DFT (PBE) predicts that Cs2LiLuCl6 [Fm-3m] (at 1.5 GPa) has an a of 10.33 Å, a mass density of 3.983 g cm⁻³, an average nearest-neighbor distance ⟨d_NN⟩ of 2.795 Å and a mean Lu-site bond distance (CN = 6) of 2.582 Å. As measured, Cs2LiLuCl6 (elpasolite, Fm-3m) at ambient pressure has a = 10.409 Å.
DFT (PBE) gives NaW7 [#115] (ε_biax = -1.5% in the (110) plane) an a of 5.082 Å, a cell length c of 5.064 Å, a mass density of 16.64 g cm⁻³, an average nearest-neighbor distance ⟨d_NN⟩ of 2.599 Å, a shortest bond length from Na to its first coordination sphere of 2.532 Å and a longest Na–neighbour distance in the first coordination sphere of 3.143 Å.